Computed values

RhZnIn (Cmcm, No. 63) | r²SCAN | occupation n_5p per In atom 2.3 | mean energy of the filled indium 5p states measured from the Fermi level -3.43 eV
C₁₂H₁₅Cl₂NO₄ (P1̄, No. 2) | HSE | computed minimum direct band gap 4.84 eV | computed band gap with SOC 4.84 eV
KNaPtP₂ (Cmcm, No. 63) | r²SCAN | c-axis hole effective mass 0.14 m_0 | m*h,b 2.4 m_0 | hole effective mass along the a axis 14 m_0
MgNi4Rh (F-43m) | r²SCAN | interband imaginary permittivity ε″ at 3 eV 17 | interband imaginary permittivity ε″ at 5 eV 5.2
Cs₃AuS₂ (R3̄c, No. 167) | r²SCAN+rVV10 | shortest Au–S bond length 2.31 Å | shortest Cs–S bond length 3.49 Å
C₁₇H₁₄ClNO₂ (P1̄, No. 2) | r²SCAN+rVV10 | average QTAIM charge of C 0.11 e | average QTAIM charge of H 0.07 e | average QTAIM charge of O -0.95 e | average QTAIM charge of N -0.64 e | average QTAIM charge of Cl -0.26 e
C₄H₂Cl₂N₄O₃ (P2₁/c, No. 14) | r²SCAN+rVV10 | energy separation ΔE to the next valence band 0.00 eV
C10H5BrCl2N2 (P21) | r²SCAN+rVV10 | occupation n_2p per C atom 2.7 | carbon 2p band centre (filled states only, valence band top at zero) -4.84 eV | occupation n_1s per H atom 0.7 | hydrogen 1s band centre (filled states only, valence band top at zero) -5.57 eV | occupation n_2p per N atom 3.6 | nitrogen 2p band centre (filled states only, valence band top at zero) -3.40 eV